DFT results

According to optB88-vdW, Mo on the Nb site (MoNb) in NbPdCu$_4$ (F-43m, no. 216) (1 out of 4) has a DOS within ~0.4 eV of E$_F$ of 0.623 states/eV per atom.
At the DFT-LDA level, a 2D sheet of YClBr$_2$ (C2/m, no. 12) (thickness of 3 layers) shows an E$_{vac}$ − E$_{VBM}$ of 7.73 eV.
According to PET-OMat-S (machine-learned potential), substitutional Zn (ZnFe) in γ-iron (1 out of 27) has a substitutional energy of 0.29 eV.
At the HSE06 hybrid DFT level, YLuBiSbO$_8$ (C2, no. 5) shows a calculated band gap E$_g$ of 2.90 eV.
According to DFT (PBEsol), a neutral vacant Ge site (VGe) (site 3 of 7) in SiGe (P1, no. 1) (28 atoms per supercell) (remark: doubtful) has a total spin moment per cell of 0.222 μB and a largest local spin magnetic moment μ$_{spin}$ of 0.039 μB.
According to r2SCAN meta-GGA, a neutral vacant O site (VO) (site 4 of 8) in W$_3$MoO$_8$ (Cm, no. 8) (36 atoms per supercell) has a DOS within ~0.4 eV of E$_F$ of 0.257 states/eV per atom.
According to MS1, BaPt$_2$Al$_2$(100) (P4/nmm, no. 129) (film thickness 4.4 Å) has a DOS within ~0.2 eV of E$_F$ of 0.384 states/eV per atom.
According to r2SCAN meta-GGA, ThCr2Si2-type SrRh$_2$As$_2$(101) (film thickness 7.6 Å) has a DOS within ~0.2 eV of E$_F$ of 0.291 states/eV per atom.
At the HSE06 hybrid DFT level, Ba$_2$ZrTaO$_6$ (Fm-3m, no. 225) shows a ΔH$_f$ of -3.17 eV atom⁻¹.
At the HSE06 hybrid DFT level, RbKCaH$_4$(100) (I4mm, no. 107) (film thickness 11.0 Å) shows a calculated smallest direct gap of 4.013 eV.
At the WC level, a (110) film of Zr2NbAg (about 7 Å thick, with Au for the outermost Ag) shows a DOS within ~0.2 eV of E$_F$ of 1.435 states/eV per atom.
According to optPBE-vdW, GaB$_4$AsP$_3$Sb (P1, no. 1) (remark: doubtful: it includes the strain energy of another functional's geometry) has a ΔH$_f$ of -0.10 eV atom⁻¹.
According to HSE06 hybrid DFT, cristobalite-type germanium dioxide(001) (P4$_1$2$_1$2, no. 92) (film thickness 7.2 Å) has a calculated smallest direct gap of 3.972 eV. In the lab, bulk GeO2 (rutile, P42/mnm) shows a band gap of 4.68 eV.
At the r2SCAN meta-GGA level, a neutral Nb-on-Hf antisite defect (NbHf) in Hf$_2$NbAl (P4/mmm, no. 123) (32 atoms per supercell) shows a DOS within ~0.4 eV of E$_F$ of 0.870 states/eV per atom.
According to HSE06 hybrid DFT, Y$_3$C$_2$(11-20) (P-3m1, no. 164) (film thickness 3.6 Å) has a DOS within ~0.2 eV of E$_F$ of 0.263 states/eV per atom.
At the HSE06 hybrid DFT level, HfRhSi(001) (Pnma, no. 62) (film thickness 11.1 Å) shows a calculated band gap E$_g$ of 0.00 eV.